First-principles data

When cleavage fracture on a (10-10) plane decorated with As_N substitutional defects in AlN [P6_3mc] (wurtzite phase, As areal density 1.62 nm⁻², i.e. 1 per 4 in-plane primitive cells, no net charge, cleavage between atomic layers separated by 1.79 Å, mixed Al/N termination on each side) is calculated with r2SCAN+rVV10 on r2SCAN geometries (remark: not checked against measurements), the change in the rigid work of separation per As atom (from the pure crystal's) is -2.25 eV, the peak traction (in rigid separation, estimated at r2SCAN's peak opening) is 42.2 GPa and the relative change in the peak traction (from the pure crystal's, estimated at r2SCAN's peak opening) is -6.9 %.
We ran RPBE on rescaled PBEsol geometries on cleavage through a sheet of As on Co sites in the (0001) plane of Co [P63/mmc] (4.78 As per nm² or 1 per 4 primitive cells of the plane, neutral cell, cut between atomic planes 1.98 Å apart) (remark: not checked against measurements) and found that its change in the rigid work of separation per As atom (from the pure crystal's) is -1.36 eV, its peak traction (in rigid separation, estimated at PBEsol's peak opening) is 22.8 GPa and its relative change in the peak traction (from the pure crystal's, estimated at PBEsol's peak opening) is -21.0 %.
We ran r2SCAN+rVV10 on r2SCAN geometries on cleavage fracture on a (111) plane decorated with As_Si substitutional defects in Si [Fd-3m] (Γ_As = 1.95 nm⁻² (1 per 4 primitive 2D cells), cell charge q = 0, cleaved between atomic planes spaced by 2.36 Å) (remark: not checked against measurements) and found that its change in the rigid work of separation per As atom (from the pure crystal's) is -1.59 eV, its peak traction (in rigid separation, estimated at r2SCAN's peak opening) is 19.7 GPa and its relative change in the peak traction (from the pure crystal's, estimated at r2SCAN's peak opening) is -13.2 %.